First-principles data

Q: What does r2SCAN meta-GGA give for Sr3MgOs2O9 [P-3m1]?
A: The per-atom electron population of the occupied Os(5d) states is 5.3, the VBM-referenced center of mass of the occupied Os 5d partial DOS is -4.78 eV, the per-atom electron population of the occupied O(2p) states is 5.1 and the VBM-referenced center of mass of the occupied O 2p partial DOS is -3.93 eV.

Q: What does r²SCAN+rVV10 give for CuInTiTe₃ [Cmcm]?
A: The G-modulus is 21.1 GPa, the Young's modulus is 53.5 GPa, the Poisson ratio (ν) is 0.27, the crystal density is 6.67 g/cm3, the K is 36.8 GPa and the AU is 1.7.

Task: estimate the r²SCAN+rVV10 shifted to the HSE06 gap result for C₁₁H₁₂O₄ [P1̄].
Answer: refractive index at 589 nm in a direction 30° from the b axis 1.55, n(589 nm) at 51° from c 1.79 and principal refractive index at 589 nm (37° from a) 1.85

Q: What does r2SCAN meta-GGA give for LaPtCuSi₂ [I4̄m2]?
A: The DOS at the Fermi level (SOC included) is 0.38 per eV per atom and the SOC-corrected cohesive energy is 5.31 eV per atom.